(11-20) Ba2Cl2PTl surface (space group No. 187), d_slab = 8.9 Å by DFT (LDA) (remark: doubtful: it includes the strain energy of another functional's geometry) => surface formation energy 0.41 J m⁻²
(100) AlInS2 surface (space group No. 140), d_slab = 11.7 Å by DFT-PBEsol => surface formation energy 0.18 J m⁻²